{"formula": "tantalum ditelluride (20-1) (C2/m) grown on copper (110) (Fm-3m), lattice match 3", "xc": "r2SCAN+rVV10", "work of interfacial separation [J m⁻²]": 1.23, "minimum distance across the interface d_min [Å]": 2.57, "Φ(TaTe2) − Φ(Cu) [eV]": 0.299}
{"formula": "P63/mmc Hf3Al3C5(0001) on Fm-3m Pt(111)", "xc": "r2SCAN+rVV10", "work of interfacial separation [J m⁻²]": 4.98, "minimum distance across the interface d_min [Å]": 2.37, "Φ(Hf3Al3C5) − Φ(Pt) [eV]": -1.87}
{"formula": "vanadium aluminum carbide (0001) (P63/mmc) grown on molybdenum mononitride (10-11) (P63mc), lattice match 2", "xc": "r2SCAN+rVV10", "work of interfacial separation [J m⁻²]": 5.01, "minimum distance across the interface d_min [Å]": 2.05, "Φ(V2AlC) − Φ(MoN) [eV]": 1.05}
{"formula": "Nb3B4 (001) (Immm) grown on VIr3 (110) (Pm-3m)", "xc": "r2SCAN+rVV10", "work of interfacial separation [J m⁻²]": 5.11, "minimum distance across the interface d_min [Å]": 2.38, "Φ(Nb3B4) − Φ(VIr3) [eV]": -0.610}
{"formula": "P21/c MoO2(10-1) on P-6m2 WC(11-20), fit 2", "xc": "r2SCAN+rVV10", "work of interfacial separation [J m⁻²]": 4.58, "minimum distance across the interface d_min [Å]": 2.06, "Φ(MoO2) − Φ(WC) [eV]": 0.00270}
{"formula": "Ta3I7 (110) (Cmce) grown on molybdenum ditelluride (0001) (P63/mmc)", "xc": "r2SCAN+rVV10", "work of interfacial separation [J m⁻²]": 0.118, "minimum distance across the interface d_min [Å]": 3.65, "potential step due to the interface dipole [eV]": -0.0774}
{"formula": "aluminum arsenide (110) (F-43m) grown on ZrGeTe4 (010) (Cmc21)", "xc": "r2SCAN+rVV10", "work of interfacial separation [J m⁻²]": 0.363, "minimum distance across the interface d_min [Å]": 2.93, "potential step due to the interface dipole [eV]": 0.642}
{"formula": "Pnma SrCO3(001) on R-3m Ba3Nb2O8(0001)", "xc": "r2SCAN+rVV10", "work of interfacial separation [J m⁻²]": 1.08, "minimum distance across the interface d_min [Å]": 2.40, "potential step due to the interface dipole [eV]": 0.484}
{"formula": "aluminum (111) (Fm-3m) grown on ZnO2H2 (010) (P212121)", "xc": "r2SCAN+rVV10", "remark": "this method failed a lab check: work of separation", "work of interfacial separation [J m⁻²]": 1.25}
{"formula": "Pm-3m BaMoO3(110) on P63/mmc Ru(0001), fit 2", "xc": "r2SCAN+rVV10", "work of interfacial separation [J m⁻²]": 2.08, "minimum distance across the interface d_min [Å]": 2.00, "Φ(BaMoO3) − Φ(Ru) [eV]": -1.77}
{"formula": "platinum ditelluride (0001) (P-3m1) grown on scandium fluoride (110) (Pm-3m)", "xc": "r2SCAN+rVV10", "remark": "this method failed a lab check: work of separation", "work of interfacial separation [J m⁻²]": 0.145}
{"formula": "P4/nmm BaHBr(001) on Pc Ag2ZnSiS4(010)", "xc": "r2SCAN+rVV10", "work of interfacial separation [J m⁻²]": 0.307, "minimum distance across the interface d_min [Å]": 2.56, "potential step due to the interface dipole [eV]": -0.532}
{"formula": "copper indium sulfide (110) (I-42d) grown on TiPtSn (110) (F-43m)", "xc": "r2SCAN+rVV10", "work of interfacial separation [J m⁻²]": 1.84, "minimum distance across the interface d_min [Å]": 2.27, "potential step due to the interface dipole [eV]": 0.359}
{"formula": "Na2HgO2 (001) (I4/mmm) grown on GaO2H (100) (Pnma)", "xc": "r2SCAN+rVV10", "work of interfacial separation [J m⁻²]": 0.488, "minimum distance across the interface d_min [Å]": 0.997, "potential step due to the interface dipole [eV]": -1.76}
{"formula": "lanthanum oxyfluoride (100) (P4/nmm) grown on cuprous oxide (110) (Pn-3m)", "xc": "r2SCAN+rVV10", "work of interfacial separation [J m⁻²]": 1.64, "minimum distance across the interface d_min [Å]": 1.79, "potential step due to the interface dipole [eV]": -1.54}
{"formula": "AlInN2 (010) (Pmc21) [wurtzite (10-10)] grown on silicon (100) (Fd-3m), lattice match 2", "xc": "r2SCAN+rVV10", "work of interfacial separation [J m⁻²]": 2.26, "minimum distance across the interface d_min [Å]": 1.78, "potential step due to the interface dipole [eV]": -0.692}
{"formula": "MnPd (110) (P4/mmm) grown on Co2MnSn (111) (Fm-3m)", "xc": "r2SCAN+rVV10", "work of interfacial separation [J m⁻²]": 3.44, "minimum distance across the interface d_min [Å]": 2.30, "Φ(MnPd) − Φ(Co2MnSn) [eV]": 0.0357}
{"formula": "I-42m Cu2CdGeSe4(001) on P63/mmc MoSe2(0001)", "xc": "r2SCAN+rVV10", "work of interfacial separation [J m⁻²]": 0.343, "minimum distance across the interface d_min [Å]": 2.54, "potential step due to the interface dipole [eV]": 0.292}
{"formula": "Si2CN4 (100) (Aea2) grown on cesium lead fluoride (100) (Pm-3m), lattice match 2", "xc": "r2SCAN+rVV10", "work of interfacial separation [J m⁻²]": 1.07, "minimum distance across the interface d_min [Å]": 1.63, "potential step due to the interface dipole [eV]": 2.36}
{"formula": "ThNi2 (10-11) (P6/mmm) grown on Hf5Te4 (110) (I4/m)", "xc": "r2SCAN+rVV10", "work of interfacial separation [J m⁻²]": 1.75, "minimum distance across the interface d_min [Å]": 2.47, "Φ(ThNi2) − Φ(Hf5Te4) [eV]": -0.181}
{"formula": "Sb(0001) on Si-ended Ti3SiC2(0001) (312 MAX structure)", "xc": "r2SCAN+rVV10", "work of separation (WoS) [J m⁻²]": 0.760, "wetting angle θ [deg]": 0, "film–substrate separation [Å]": 2.27}
{"formula": "P42/mbc SeO2(100) on Fm-3m SrCl2(111)", "xc": "r2SCAN+rVV10", "work of interfacial separation [J m⁻²]": 0.511, "minimum distance across the interface d_min [Å]": 2.78, "potential step due to the interface dipole [eV]": 0.505}
{"formula": "ruthenium disulfide (100) (Pa-3) grown on Bi2OS2 (001) (P4/nmm)", "xc": "r2SCAN+rVV10", "work of interfacial separation [J m⁻²]": 1.31, "minimum distance across the interface d_min [Å]": 2.42, "potential step due to the interface dipole [eV]": 0.479}
{"formula": "Pmmn Cu3Al(100) on Fm-3m ScAs(100)", "xc": "r2SCAN+rVV10", "work of interfacial separation [J m⁻²]": 1.62, "minimum distance across the interface d_min [Å]": 2.39, "Φ(Cu3Al) − Φ(ScAs) [eV]": 0.617}
{"formula": "Fm-3m Ni(110) on P21/m HfS3(001)", "xc": "r2SCAN+rVV10", "remark": "this method failed a lab check: work of separation", "work of interfacial separation [J m⁻²]": 2.24}
{"formula": "F-43m CuCl(110) on P63/mmc BN(0001), fit 2", "xc": "r2SCAN+rVV10", "work of interfacial separation [J m⁻²]": 0.226, "minimum distance across the interface d_min [Å]": 3.25, "potential step due to the interface dipole [eV]": 0.0774}
{"formula": "alumina (100) (C2/m) grown on Si3Ge (210) (P-4m2) [diamond structure (310)]", "xc": "r2SCAN+rVV10", "work of interfacial separation [J m⁻²]": 0.543, "minimum distance across the interface d_min [Å]": 1.79, "potential step due to the interface dipole [eV]": -1.10}
{"formula": "barium orthostannate (001) (I4/mmm) grown on aluminum arsenide (110) (F-43m)", "xc": "r2SCAN+rVV10", "work of interfacial separation [J m⁻²]": 0.712, "minimum distance across the interface d_min [Å]": 1.73, "potential step due to the interface dipole [eV]": -2.96}
{"formula": "calcium oxide (100) (Fm-3m) grown on gallium nitride (11-20) (P63mc)", "xc": "r2SCAN+rVV10", "work of interfacial separation [J m⁻²]": 0.876, "minimum distance across the interface d_min [Å]": 1.97, "potential step due to the interface dipole [eV]": -2.12}
{"formula": "tantalum carbide (100) (Fm-3m) grown on titanium aluminide (110) (P4/mmm), lattice match 2", "xc": "r2SCAN+rVV10", "work of interfacial separation [J m⁻²]": 2.51, "minimum distance across the interface d_min [Å]": 2.11, "Φ(TaC) − Φ(TiAl) [eV]": -0.581}
{"formula": "P63/mmc InSe(0001) on Pmc21 AlGaN2(010) [wurtzite (10-10)]", "xc": "r2SCAN+rVV10", "work of interfacial separation [J m⁻²]": 0.363, "minimum distance across the interface d_min [Å]": 2.94, "potential step due to the interface dipole [eV]": -0.356}
{"formula": "F-43m ZnSe(110) on P4mm BaTiO3(110), fit 3", "xc": "r2SCAN+rVV10", "work of interfacial separation [J m⁻²]": 0.783, "minimum distance across the interface d_min [Å]": 1.94, "potential step due to the interface dipole [eV]": 1.02}